* Sr2CaPd (Cmcm): r2SCAN heat of formation -0.36 eV atom⁻¹
* Zr4MnPd3 (P4/mmm): r2SCAN heat of formation -0.46 eV atom⁻¹
* K3AuCl6 (P21/c): r2SCAN+rVV10 heat of formation -1.58 eV atom⁻¹
* Li3PaHf2Se6 (C2/m): r2SCAN heat of formation -1.45 eV atom⁻¹
* Cs2HgMnCl6 (Fm-3m): r2SCAN+U+rVV10 heat of formation -1.70 eV atom⁻¹
* Ni5AuZn6 (Cmmm): r2SCAN heat of formation -0.23 eV atom⁻¹
* La3Al2O7 (I4/mmm): r2SCAN heat of formation -3.48 eV atom⁻¹
* TlHfH2Cl8 (C2/m): r2SCAN+rVV10 heat of formation -1.33 eV atom⁻¹